{"formula": "WP₂(111) (Cmc2₁) with an YSi₂(101̄1) (P6/mmm) overlayer", "xc": "r2SCAN+rVV10", "work of separation [J/m²]": 2.09, "shortest distance across [Å]": 2.43, "contact potential [eV]": -0.54}
{"formula": "Al₂O₃(100) (C2/m) with a Mo(100) (Im3̄m) overlayer", "xc": "r2SCAN+rVV10", "remark": "this method failed a lab check: work of separation", "work of separation [J/m²]": 1.23}
{"formula": "interstitial sodium at a rough SiO₂/Si(001) interface", "case": "1.69×10¹⁴ per cm²", "xc": "HSE", "remark": "an idealized interface; this method failed its lab check", "segregation energy (from the interior of Si) [eV]": -2.35}
{"formula": "BaSnO3/KNb0.25Sb0.75O3 on SrHfO3(001)", "xc": "a dielectric-dependent hybrid+SOC", "remark": "this method failed a lab check: barrier for electrons", "electron barrier from the first layer into the second [eV]": -0.479}
{"formula": "H-terminated diamond(001)–Hf₂Pd interface", "xc": "r2SCAN with HSE06 band edges", "remark": "this method failed its lab check", "electron barrier [eV]": 4.86, "hole barrier [eV]": 0.44}
{"formula": "F-43m AlAs(111)A on F-43m GaP(111)B, fit 3", "xc": "r2SCAN+rVV10", "work of separation [J/m²]": 2.84, "shortest distance across [Å]": 2.36, "interface dipole [eV]": -0.61}
{"formula": "TiC(100) (Fm3̄m) with a BaF₂(111) (Fm3̄m) overlayer", "xc": "r2SCAN+rVV10", "remark": "this method missed its lab check", "electronic permittivity of the film along the normal": 2.30}
{"formula": "ZnO(101̄0) covered by Zn(0001)", "xc": "r2SCAN+rVV10", "spacing [Å]": 2.24}
{"formula": "TiAl on AlAs(110)", "xc": "r²SCAN", "interface energy [J/m²]": 0.26}
{"formula": "monolayer MoS₂ covered by a-Zr₀.₈Mg₀.₂O₁.₈", "xc": "r2SCAN with hybrid band edges", "remark": "a learned potential made the glass; this method failed its lab check", "electron barrier [eV]": 2.257, "hole barrier [eV]": 1.531}
{"formula": "In₄Sn₃O₁₂(011̄) (P1̄) with a HfN(100) (Fm3̄m) overlayer", "xc": "r2SCAN+rVV10", "remark": "this method failed a lab check: work of separation", "work of separation [J/m²]": 3.42}
{"formula": "HfSi₂(010) (Cmcm) with a Hf₃Ge₂(100) (P4/mbm) overlayer", "xc": "r2SCAN+rVV10", "work of separation [J/m²]": 4.35, "shortest distance across [Å]": 2.48, "contact potential [eV]": -0.29}